{"compound": "Al,Ta-codoped polar orthorhombic Hf0.5Zr0.5O2 (Pca2₁) with 3.12% Al and 3.12% Ta on the cation sites", "system": "stress-free, one quasi-random Hf15Zr15AlTaO64 cell", "method": "r2SCAN+rVV10", "remark": "not checked against measurements", "B_VRH [GPa]": 211, "shear modulus (Voigt–Reuss–Hill average) [GPa]": 111}
{"compound": "polar orthorhombic (Pca21) HfO2 with Sm on 12.5% of the cation sites and compensating vacancies on 3.12% of the O sites", "system": "stress-free, one quasi-random Hf28Sm4O62 cell", "method": "HSE06", "remark": "not checked against measurements", "B_VRH [GPa]": 195, "shear modulus (Voigt–Reuss–Hill average) [GPa]": 91}
{"compound": "monoclinic (P21/c) Hf0.5Zr0.5O2 with Yb on 6.25% of the cation sites and compensating vacancies on 1.56% of the O sites", "system": "stress-free, one quasi-random Hf15Zr15Yb2O63 cell", "method": "r2SCAN+rVV10", "remark": "not checked against measurements", "B_VRH [GPa]": 186, "shear modulus (Voigt–Reuss–Hill average) [GPa]": 94}
{"compound": "polar orthorhombic (Pca21) ZrO2 with Sc on 6.25% of the cation sites and Mo on 3.12% of the cation sites", "system": "stress-free, one quasi-random Zr29Sc2MoO64 cell", "method": "r2SCAN+rVV10", "remark": "not checked against measurements", "B_VRH [GPa]": 195, "shear modulus (Voigt–Reuss–Hill average) [GPa]": 105}
{"compound": "La-P co-doped m-Hf0.5Zr0.5O2 (P21/c), 6.25 cat% La and 6.25 cat% P", "system": "stress-free, one quasi-random Hf14Zr14La2P2O64 cell", "method": "r2SCAN+rVV10", "remark": "not checked against measurements", "B_VRH [GPa]": 171, "shear modulus (Voigt–Reuss–Hill average) [GPa]": 76}
{"compound": "Gd/Nb co-doped tetragonal HfO2 (P42/nmc) with 6.25% Gd and 6.25% Nb on the cation sites", "system": "stress-free, one quasi-random Hf28Gd2Nb2O64 cell", "method": "r2SCAN+rVV10", "remark": "not checked against measurements; the tetragonal cell is distorted, and is tetragonal only on average", "B_VRH [GPa]": 198, "shear modulus (Voigt–Reuss–Hill average) [GPa]": 54}
{"compound": "polar orthorhombic (Pca21) HfO2 with N on 3.12% of the anion sites and F on 3.12% of the anion sites", "system": "stress-free, Hf32O60N2F2 cell", "method": "r²SCAN", "remark": "not checked against measurements", "B_VRH [GPa]": 223, "shear modulus (Voigt–Reuss–Hill average) [GPa]": 116}
{"compound": "ZrO2 in the polar orthorhombic Pca2_1 structure with La replacing 6.25% and Gd replacing 6.25% of the cations, charge-balanced by vacancies on 3.12% of the O sites", "system": "stress-free, one quasi-random Zr28La2Gd2O62 cell", "method": "PBEsol", "remark": "not checked against measurements; the polar phase is strongly distorted; uncertain, as one strain is very soft", "B_VRH [GPa]": 184, "shear modulus (Voigt–Reuss–Hill average) [GPa]": 67}
{"compound": "polar Pca2₁ phase of Hf0.5Zr0.5O2 with 9.38 cat.% Pb and compensating vacancies on 4.69% of O sites", "system": "stress-free, one quasi-random Zr15Hf14Pb3O61 cell", "method": "HSE06", "remark": "not checked against measurements", "B_VRH [GPa]": 157, "shear modulus (Voigt–Reuss–Hill average) [GPa]": 83}
{"compound": "polar Pca2₁ phase of Hf0.5Zr0.5O2 with 6.25 cat.% Ba and compensating vacancies on 3.12% of O sites", "system": "stress-free, one quasi-random Hf15Zr15Ba2O62 cell", "method": "PBEsol", "remark": "not checked against measurements", "B_VRH [GPa]": 181, "shear modulus (Voigt–Reuss–Hill average) [GPa]": 92}
{"compound": "ZrO2 in the polar orthorhombic Pca2_1 structure with Al replacing 12.5% and Si replacing 6.25% of the cations, charge-balanced by vacancies on 3.12% of the O sites", "system": "stress-free, one quasi-random Zr26Al4Si2O62 cell", "method": "r²SCAN", "remark": "not checked against measurements; the polar phase is strongly distorted; uncertain, as one strain is very soft", "B_VRH [GPa]": 150, "shear modulus (Voigt–Reuss–Hill average) [GPa]": 50}
{"compound": "Sc/Nb co-doped tetragonal ZrO2 (P42/nmc) with 3.12% Sc and 3.12% Nb on the cation sites", "system": "stress-free, one quasi-random Zr30ScNbO64 cell", "method": "r2SCAN+rVV10", "remark": "not checked against measurements", "B_VRH [GPa]": 193, "shear modulus (Voigt–Reuss–Hill average) [GPa]": 73}